According to r2SCAN+rVV10, Y2NiSnSe6 [No. 14] has a volume of 22 Å³ per atom.
At the DFT (r2SCAN) level, CrNiSi [Cmcm] shows a volume of 12 Å³ per atom.
At the DFT (r2SCAN) level, Ge2NbO6 [No. 14] shows a volume of 10 Å³ per atom.
At the DFT (r2SCAN) level, barium iodate [No. 147] shows a volume of 19 Å³ per atom.
At the DFT (r2SCAN) level, PrZn3WN5 [No. 4] shows a volume of 13 Å³ per atom.
According to DFT (r2SCAN), CuMgMo2N3 [No. 10] has a volume of 10 Å³ per atom.
At the hybrid DFT (HSE06) level, KLaReTcO6 [No. 187] shows a volume of 13 Å³ per atom.
At the DFT (r2SCAN) level, CaSn2Se4F2 [No. 166] shows a volume of 23 Å³ per atom.